{"formula": "α-cristobalite SiO2(101) with a single-silanol density of 4.9 nm⁻²", "case": "band of the antisymmetric Si-O stretch of O bonded to two Si (one mode per cell) at the reacting site after the step O-H* + SiH2I2 → O-SiH2I* + HI, simulation cell of 1.6 nm²", "xc": "rev-vdW-DF2", "remark": "the product may have lower forms", "bond length averaged over the stretching bonds [Å]": 1.624}
{"formula": "Si(001)-(2×1):H surface (termination intact outside the sites involved)", "case": "band of the symmetric Si-H stretch of SiH2 bonded to two Si (one mode per cell) at the reacting site after the step Si2H6(g) → Si2H5* + H* (at the two atoms of one dimer (bare Si and bare Si)), simulation cell of 2.4 nm²", "xc": "GGA-PBEsol", "remark": "the product may have lower forms", "bond length averaged over the stretching bonds [Å]": 1.504}